| Compound | Space group | Case | Method | Result | experiment |
|---|---|---|---|---|---|
| RuNiGeSi | P21 | (001) surface, 9.3 Å film | GGA-PBEsol | workfunction 4.40 eV | - |
| RuNiSi4 | P4/mmm | - | GGA-PBE | unit-cell edge length a 3.886 angstrom; length of lattice vector c 5.667 angstrom; density ρ 5.279 g cm⁻³; average nearest-neighbour interatomic distance 2.376 angstrom; shortest interatomic distance 2.361 angstrom | - |
| β-N4Sn3 | P63/m, no. 176 | neutral V_N (site 2 of 2), calculated in a cell of 28 atoms | r²SCAN+rVV10 | computed width of the largest electronic gap close to E_F 0.241 eV; computed E_gap (HOMO-LUMO) 0.000 eV | undoped N4Sn3 (γ, spinel, Fd-3m): band gap = 1.6 eV (direct, approximate) |
| orthorhombic Cu2O3Sr | Cmmm, no. 65 | (100) surface plane, 7.8 Å thick film | WC | conduction band minimum below the vacuum level 4.11 eV | - |